{"compound": "CuCr3O6", "space_group": "R3, #146", "system": "transition: Curie", "method": "r2SCAN linear response", "linear-response Curie–Weiss temperature ΘCW [K]": -175, "width of the magnon spectrum calculated by linear response [meV]": 447}
{"compound": "CuFe2Cr3S8", "space_group": "R-3m, #166", "system": "transition: Néel", "method": "r2SCAN linear response", "linear-response Curie–Weiss temperature ΘCW [K]": -586}
{"compound": "TaMoO4", "space_group": "I41md, #109", "system": "transition: Néel", "method": "r2SCAN linear response", "linear-response Curie–Weiss temperature ΘCW [K]": -250}
{"compound": "BaSrAgRuO5", "space_group": "Pmmm, #47", "method": "r2SCAN linear response", "linear-response Curie–Weiss temperature ΘCW [K]": -499}